First-principles data

[r2SCAN] O at the (20-21)[1-210] symmetric tilt grain boundary in hcp Ru, 1.39 solute atoms per nm² (remark: this method missed its lab check): min. E_seg, E(most stable segregation site) − E(most stable site in bulk Ru) = -1.19 eV